First-principles data

Compound & Space group & Case & Theory & Remark & Result & expt. \\
\hline
GaMo on amorphous ZrO2 & - & - & r2SCAN with HSE06 band edges & a learned potential made the glass; doubtful & φBp 3.94 eV & - \\
film of orthorhombic PdGe(101) on hexagonal SrCuAs(112̄0) & - & - & r2SCAN+rVV10 & this method failed a lab check: work of separation & work of separation W_sep 1.57 J m⁻² & - \\
orthorhombic copper germanium telluride & Imm2, no. 44 & (112) facet & r2SCAN+rVV10 & - & surface energy γ 0.52 J m⁻² & - \\
Al₀.₅₆₂₅Ga₀.₄₃₇₅As₀.₈₁₂₅P₀.₁₈₇₅–AlₓGa₁₋ₓAs (x = 0.1875) heterointerface on GaAs(001) & - & - & HSE06 with spin–orbit coupling & - & conduction band offset ΔEc (positive if lower in Al₀.₅₆₂₅Ga₀.₄₃₇₅As₀.₈₁₂₅P₀.₁₈₇₅) -0.104 eV; valence band offset ΔEv (positive if lower in Al₀.₁₈₇₅Ga₀.₈₁₂₅As) -0.282 eV; theoretical Eg(Al₀.₅₆₂₅Ga₀.₄₃₇₅As₀.₈₁₂₅P₀.₁₈₇₅) 1.92 eV; theoretical Eg(Al₀.₁₈₇₅Ga₀.₈₁₂₅As) 1.53 eV & - \\
cubic LaAlO₃(110) with a hexagonal NbAu₂(101̄0) overlayer, coincidence cell 2 & - & - & r2SCAN+rVV10 with HSE06 band edges & this method failed a lab check: a barrier's change between two metals on one substrate & φBn 0.653 eV; φBp 4.22 eV & - \\
film of TiSi₂(001) [Fddd] on fcc Cu(100), coincidence cell 3 & - & - & r2SCAN+rVV10 & - & work of separation W_sep 3.07 J m⁻²; smallest cross-interface atomic separation 2.30 Å; ΔΦ (TiSi₂ relative to Cu) -0.819 eV & - \\
InₓAl₁₋ₓAs (x = 0.5625)–InₓGa₁₋ₓAs (x = 0.3125) heterointerface on In₀.₅₆₂₅Al₀.₄₃₇₅As(110) & - & - & HSE06 with spin–orbit coupling & - & conduction band offset ΔEc (positive if lower in In₀.₅₆₂₅Al₀.₄₃₇₅As) -0.495 eV; valence band offset ΔEv (positive if lower in In₀.₃₁₂₅Ga₀.₆₈₇₅As) -0.301 eV; theoretical Eg(In₀.₅₆₂₅Al₀.₄₃₇₅As) 1.28 eV; theoretical Eg(In₀.₃₁₂₅Ga₀.₆₈₇₅As) 0.488 eV & - \\
R-3m Ba2NF(0001) on R-3c Al2O3(0001) & - & - & r2SCAN+rVV10 & - & work of separation W_sep 1.53 J m⁻²; smallest cross-interface atomic separation 1.72 Å; interface dipole Δ -0.567 eV & - \\
trigonal SrMg₂Bi₂(0001)/tetragonal CuAlS₂(101) heterointerface & - & - & r2SCAN+rVV10 with HSE06 band edges & - & valence band offset ΔEv (positive if lower in CuAlS₂) 1.52 eV; conduction band offset ΔEc (positive if lower in CuAlS₂) -1.05 eV & - \\
hexagonal Zn₃Co₂Hf₃ & P6̄2m, no. 189 & - & r²SCAN & - & work of adhesion to MgO(001) (r2SCAN) 1.48 J m⁻² & - \\
film of bct In(101) on face-centered cubic Al(111), coincidence cell 3 & - & - & r2SCAN+rVV10 & - & work of separation W_sep 1.23 J m⁻²; smallest cross-interface atomic separation 2.81 Å; ΔΦ (In relative to Al) -0.199 eV & - \\
F solute in Ag at 500 K & - & - & r²SCAN & - & ΔG_seg at grain boundaries -0.729 eV; segregation energy at the most favorable site -0.945 eV; solute misfit volume -2.34 Å³ & - \\
Pm-3m BaZrO3(100) on F-43m GaP(110) & - & - & r2SCAN+rVV10 with HSE06 band edges & - & valence band offset ΔEv (positive if lower in GaP) -2.06 eV; conduction band offset ΔEc (positive if lower in GaP) 0.410 eV & - \\
film of tetragonal MgF₂(100) on orthorhombic LaGaO₃(100) & - & - & r2SCAN+rVV10 & - & work of separation W_sep 1.65 J m⁻²; smallest cross-interface atomic separation 1.95 Å; interface dipole Δ 1.34 eV & - \\
TaAlGe & Fdd2 & - & r²SCAN & - & density 9.68 g cm⁻³; ΔE vs. competing phases 17 meV atom⁻¹; cohesive energy 5.44 eV per atom; DOS at EF 0.28 per eV per atom & - \\
film of tetragonal FePt(101) on β-BeO₂H₂(101) & - & - & r2SCAN+rVV10 & this method failed a lab check: work of separation & work of separation W_sep 0.831 J m⁻² & - \\
Mo0.5W0.5S2 on PtTe2 & - & - & r2SCAN+rVV10 & - & interlayer adhesion energy 15.9 meV Å⁻²; separation between the two sheets 3.57 Å; interface dipole Δ 0.0892 eV & - \\
film of face-centered cubic Pt(111) on loellingite FeAs₂(010), coincidence cell 4 & - & - & r2SCAN+rVV10 & this method failed a lab check: work of separation & work of separation W_sep 2.85 J m⁻² & - \\
orthorhombic Au₂PdZr & Pmmn, no. 59 & - & r²SCAN & - & area of the smallest commensurate cell on diamond(001) with at most 2% strain 38 Å²; lattice-mismatch strain for the best simple fit to a diamond(001) substrate 4.1 % & - \\
R-3m RbTbS2(0001) on F-43m GaAs(111)B & - & - & r2SCAN+rVV10 with HSE06 band edges & 4f levels left out & valence band offset ΔEv (positive if lower in GaAs) -2.13 eV; conduction band offset ΔEc (positive if lower in GaAs) -0.314 eV & - \\
Hf–GaSb(110) interface & - & - & r²SCAN & - & energy per unit interface area 0.132 J m⁻² & - \\
Ibam SiS2(010) on P4/nmm AgLaOS(001) & - & - & r2SCAN+rVV10 & - & work of separation W_sep 0.454 J m⁻²; smallest cross-interface atomic separation 2.52 Å; interface dipole Δ -0.823 eV & - \\
hexagonal BaAgP(101̄0) with a monoclinic ZrTe₃(001) overlayer & - & - & r2SCAN+rVV10 with HSE06 band edges & this method failed a lab check: a barrier's change between two metals on one substrate & φBn 0.878 eV; φBp -0.143 eV & - \\
theta-aluminum fluoride & - & - & r²SCAN & - & density 2.98 g cm⁻³; ΔE vs. competing phases 23 meV atom⁻¹; cohesive energy 5.40 eV per atom & AlF3 (R-3c): cohesive energy = 5.35 eV per atom (heats of formation); AlF3 (trigonal, R-3c): density = 3.1 g/cm³ \\